According to HSE06-D3(BJ)//r2SCAN+rVV10, the etch step (*CH2)SiF(CH3)2 + H2O(g) → *CH3 + SiF(CH3)2(OH)(g) (H2O breaking the last Si-C back bond) on α-cristobalite SiO2(101) at a single-silanol coverage of 4.9 groups/nm² (simulation cell of 1.63 nm²) (remark: not checked against measurements) has a reactant adsorption energy (negative if bound) of -0.64 eV, an energy of reaction for infinitely separated reactants and products of -0.47 eV, a ΔEr for the most favorable site identified (isolated reactants → isolated products) of -0.53 eV, an energy of reaction from infinitely separated reactants to surface-bound products prior to desorption of -1.15 eV and an E_des of the gaseous product of 0.68 eV.
According to r2SCAN+rVV10, the reaction N-H* + V(NMe2)4 → N-V(NMe2)3* + HNMe2 (first ligand exchange) on β-Si3N4(0001) with 6.0 NH2 and 6.0 NH per nm² (1.50 nm² cell) (remark: not checked against measurements) has an adsorption energy before reaction (negative if bound) of -0.65 eV, an E_rxn (separated products vs. separated reactants) of -0.11 eV, an energy of the separated products relative to the separated reactants, at the best site found of -0.22 eV and an E_rxn with the gaseous product still adsorbed, relative to the separated reactants of 0.55 eV.
At the RPBE//r2SCAN+rVV10 level, the reaction Ge2H6(g) + Cl* → GeH3* + GeH3Cl(g) (exchange with a surface group; the two bonds swap partners) at a surface Ge atom on chlorine-passivated germanium (001) surface with 2×1 periodicity (A = 2.56 nm² per surface cell) (remark: not checked against measurements) shows an adsorption energy before reaction (negative if bound) of 0.15 eV, an E_rxn (separated products vs. separated reactants) of -0.19 eV, an E_rxn with the gaseous product still adsorbed, relative to the separated reactants of 0.70 eV and an energy required to desorb the gaseous product of -0.89 eV.
At the r2SCAN+rVV10 level, the etch step (*Si)2(*SiI)SiI + H2O(g) → (*Si)2(*SiI)Si(OH) + HI(g) (H2O replacing I) on Si(100)(2×1) with two I atoms per dimer (one on each Si) (simulation cell of 1.18 nm²) (remark: not checked against measurements; includes the strain of a crowded layer) shows a reactant adsorption energy (negative if bound) of -0.20 eV, an energy of reaction for infinitely separated reactants and products of -0.08 eV, an energy of reaction from infinitely separated reactants to surface-bound products prior to desorption of -0.40 eV and an E_des of the gaseous product of 0.32 eV.